Mg4CdSe5 (R3m) | LDA | hole effective mass (harmonic mean over directions) 0.401 mₑ
LiCd2InSe2S2 (Fmm2) | PBEsol | hole effective mass (harmonic mean over directions) 0.376 mₑ | Hill shear modulus 15.48 GPa | VRH-averaged elastic modulus E 41.57 GPa | Voigt-Reuss-Hill Poisson ratio ν_VRH 0.343 | longitudinal wave speed cL in a polycrystal 3.716 km s⁻¹
AlCuF6 (#148) | HSE06 (remark: doubtful) | hole effective mass (harmonic mean over directions) 7.772 mₑ
VCu2AuSe4 (#111) | PBEsol | hole effective mass (harmonic mean over directions) 0.467 mₑ | Hill shear modulus 20.46 GPa | VRH-averaged elastic modulus E 52.35 GPa | C11 74.41 GPa | C12 19.97 GPa